Calculated properties

crystal  symmetry  case  method  remark  result  observed
monoclinic CsGeCl3  P2_1/m, no. 11  -  PBEsol  -  electron effective mass 1.29 m₀  -
orthorhombic MgMn2Ir  Ama2, no. 40  -  MACE-MPA-0 (machine-learned potential)  not the ground state; without LO-TO splitting  maximum zone-center phonon frequency (no LO-TO splitting) 349 cm^-1  -
Ge5Si9  C2  -  PBE  -  a-axis length 12.46 Å; b 5.572 Å; unit-cell parameter c 8.809 Å  -
hexagonal Ge3Si3N8  P-6, no. 174  V_N^{×} (next to 1 Ge and 2 Si), supercell size: 28 atoms, reference: pure elements  rVV10  doubtful: it includes the strain energy of another functional's geometry  E_form 4.17 eV  -
chalcopyrite AgAlS2  I-42d  Cd substituting for Al, 1 in 8  r2SCAN  -  a-axis length 5.727 Å; unit-cell parameter c 10.51 Å; mean dopant-site bond length (CN = 4) 2.509 Å; atomic volume change ΔΩ/Ω_0 1.794 %  -
monoclinic Ge5STe4  Cm, no. 8  -  HSE06  -  computed lowest direct bandgap 0.611 eV  -
RhWO2S2  Cmmm  (010) surface, 8.0 Å film  PBEsol  -  electronic density of states near the Fermi level (within about 0.2 eV) 0.623 states/eV per atom  -
Zn2SSe  P3m1  (11-20) surface, 3.9 Å film  PBE  -  average nearest-neighbor distance 2.304 Å; film thickness (nucleus to nucleus) 2.494 Å; closest atom–atom distance 2.268 Å  -
scotlandite (PbSO3)  -  (0 1 0) facet, 10.8 Å slab  LDA  -  computed lowest direct bandgap 2.854 eV  -
In4GaAlP6  Pm  neutral H interstitial, 24-atom cell, from the pure elements  PET-OMat-S (machine-learned potential)  -  E_form 1.08 eV  -
rhombohedral LiFe6Si4  R-3m, no. 166  -  PET-OMat-S (machine-learned potential)  -  K_0 182 GPa  -
h-BN-type MgO (11-20)  -  10.5 Å slab  PBE  -  computed band-gap energy 3.09 eV  bulk MgO (phase not stated): band gap 7.8 eV (bulk value, approximate)
hexagonal Ru3Ga  P6_3/mmc, no. 194  Al_Ga, 1 of 6 replaced  PBE  -  a-axis length 5.452 Å; unit-cell parameter c 4.354 Å; mean dopant-site bond length (CN = 12) 2.690 Å; atomic volume change ΔΩ/Ω_0 -0.149 %  -
monoclinic Na2CoAlO4  C2/m, no. 12  V_Co^{×}, 32-atom simulation cell  PBEsol  -  computed largest E_g near the Fermi energy 0.708 eV; computed occupied-unoccupied gap 0.000 eV  -
half-Heusler MnCoSb (1 1 0)  F-43m, no. 216  4.1 Å slab  MACE-MPA-0 (machine-learned potential)  -  surface energy per unit area 1.18 J/m²  -
monoclinic Ga2TeSe  Cm, no. 8  -  r2SCAN+D3(BJ)  -  volume 27.5 Å3/atom  -
orthorhombic Mg3ZnS2Te2  Cmm2, no. 35  S_i^{×}, 32-atom simulation cell  PBEsol  -  maximum host-atom displacement 1.910 Å  -
rhombohedral In2GaAl2P5 (11-20)  R3m, no. 160  8.0 Å slab  PBE  -  ionisation energy 5.37 eV  -
orthorhombic InAl2P2As  Imm2, no. 44  -  PBE+D3(BJ)  -  computed band-gap energy 1.24 eV  -
trigonal Cd3SSe2  P-3m1, no. 164  Sb_S, 1 of 4 replaced  MS2  doubtful: it includes the strain energy of another functional's geometry  substitution energy 2.10 eV  -
rhombohedral HfTaCN  R3m, no. 160  -  PBEsol  -  electronic density of states near the Fermi level (within about 0.4 eV) 0.286 states/eV per atom  -
trigonal GaAlNAs (11-20)  P3m1, no. 156  7.1 Å slab  PBEsol  -  surface energy per unit area 0.17 J/m²  -
monoclinic IrCoSi2  P2_1, no. 4  -  PBE  -  a-axis length 4.599 Å; b 4.633 Å; unit-cell parameter c 4.625 Å; ρ_calc 10.36 g/cm³; average nearest-neighbor distance 2.373 Å; conventional-cell β 90.09 degrees  -
rhombohedral GeSi4  R3m, no. 160  V_Si^{×} (site 7 of 8), in the germanium-rich limit, using a cell of 30 atoms  r2SCAN  doubtful: it includes the strain energy of another functional's geometry  E_form 4.21 eV  -